First-principles data

formula & space group & system & theory & result \\
\hline
scandium sesquiselenide & Pnma & +2% isotropic strain within the (100) plane & PBE & hole effective mass mh* harmonically averaged over directions 0.499 mₑ; E(ε) − E(0) 6.065 meV atom⁻¹; mean biaxial stress (tension positive) 2.261 GPa \\
MgLi7 & P-6m2 & - & MACE-MPA-0 (machine-learned potential) & Hill shear modulus 4.79 GPa; Young's modulus (Voigt–Reuss–Hill average) 13.10 GPa; elastic stiffness coefficient c11 20.43 GPa; elastic stiffness coefficient c12 18.00 GPa; elastic stiffness coefficient c13 6.48 GPa; elastic stiffness coefficient c33 48.84 GPa \\
ordered Mg0.5Cd0.5S & P3m1 & uniaxial [11-20] strain of -3% & PBEsol & cell parameter a 4.088 Å; lattice constant c 6.628 Å; density 3.557 g/cm3; average nearest-neighbor distance 2.462 Å; shortest bond length from Cd to its first coordination sphere 2.507 Å; distance from Cd to its farthest first-shell neighbor 2.521 Å \\
ordered LiTa0.5Nb0.5O3 & Fm-3m & - & PBE & lowest zone-center optical phonon frequency (negative if imaginary) -233.3 cm-1 \\